1. amorphous Ga-Zn oxide (Ga:Zn = 5:1), Zn atom (bonded to 4 O; 2.76 Å from the defect) at two interstitial H from a split H2 (charge 0; as one H on metal and a hydroxyl; the metals nearest to either H are Ga at 1.6 Å, Ga at 2.4 Å, Ga at 2.5 Å, Zn at 2.8 Å and Ga at 3.0 Å): DFT (r2SCAN) (remark: such values missed their lab check; a learned potential made the glass; the sign means little, as η is near 1) ⁶⁷Zn quadrupole coupling constant (C_Q) -12.6 MHz, electric-field-gradient (EFG) asymmetry η 0.97